Q: What does BEEF-vdW on rev-vdW-DF2 geometries give for an ordered monolayer of the phosphonic acid C12H11O3P (R-PO(OH)2 → RPO3H* + ½ H2, R = biphenyl-4-yl) on bare (100)-oriented TiN surface (3.74 molecules per square nanometre, with 1 in the computational cell) (remark: not checked against measurements)?
A: The energy of reaction per attached molecule starting from the unfunctionalised substrate and the gas (negative if downhill) is -3.18 eV and the work function Φ of the uncoated substrate is 3.15 eV.

Task: estimate the PW6B95-D3(BJ)//ωB97X-D3(BJ) result for the gas-phase silylation Ru(dmpd)2 + SiH4 → Ru(SiH3)(dmpd) + Hdmpd (Hdmpd: 2,4-dimethyl-1,3-pentadiene, dmpd: 2,4-dimethylpentadienyl) (remark: not checked against measurements).
Answer: 298 K reaction enthalpy 187.6 kJ mol⁻¹

Task: estimate the r²SCAN result for W substituting for Ru at the Σ3 (112)[1-10] symmetric tilt grain boundary in CsCl-type RuAl (most stable site, one solute atom per 0.87 nm²) (remark: the host has moments that may be an artifact).
Answer: nearest Ru neighbour distance from the W solute 2.39 angstrom, nearest Al neighbour distance from the W solute 2.62 angstrom, Bader partial charge of the W impurity atom -0.24 e and V_Voronoi of the W solute 14.4 Å³

Q: What does r²SCAN give for a Cd substitutional in bcc Nb (remark: the same calculation in PBEsol missed its lab check)?
A: The relaxation volume is 1.9 Å³, the strain derivative of the formation energy under tensile biaxial strain in the (110) plane is -10 meV/% and the dE_f/dε (uniaxial stress ∥ [100], tensile ε > 0) is -6 meV/%.

Q: What does r²SCAN+rVV10//rev-vdW-DF2 give for solid Ni(C12H28NP2STe)2 (C12H28NP2STe has SMILES CC(C)P(=S)(N=P([Te-])(C(C)C)C(C)C)C(C)C) (molecular solid, P-1, 1 f.u. per primitive cell) (remark: the same calculation in rev-vdW-DF2 missed its lab check on differences between like compounds; melting and decomposition are ignored)?
A: The log10 of the vapor pressure in Pa at 25 °C is -18.5, the log10 of the vapor pressure in Pa at 300 °C is 0.5, the log10 of the vapor pressure in Pa at 350 °C is 2.1, the log10 of the vapor pressure in Pa at 400 °C is 3.5 and the solid–vapour equilibrium temperature at 1 Torr is 625 K.

Task: estimate the ωB97X-D3(BJ) result for gaseous GeH2MeCl⁻ (doublet, anion of: chloro(methyl)germane) (remark: the ion is at best metastable).
Answer: shortest central atom–ligand distance d(Ge–H) 1.563 angstrom, maximum centre-to-ligand Ge–H distance 1.620 angstrom, distance between Ge and C 1.984 angstrom, distance between Ge and Cl 2.690 angstrom, angle subtended at Ge by C and Cl 91 degrees and C-Ge-H bond angle (min.) 102 degrees

Task: estimate the r²SCAN+rVV10 result for m-ZrO2 (P21/c) (in-plane lattice fixed to the polar phase's (011) plane at 0% biaxial strain, most stable orientation of this phase).
Answer: average effective coordination number of Zr 6.3, mean bond length around Zr 2.149 angstrom, average effective coordination number of O 3.2 and mean bond length around O 2.152 angstrom

Task: estimate the RPBE result for the (31-44) twin interface in MoP (WC type) (remark: not checked against measurements).
Answer: work of separation 2.20 J/m²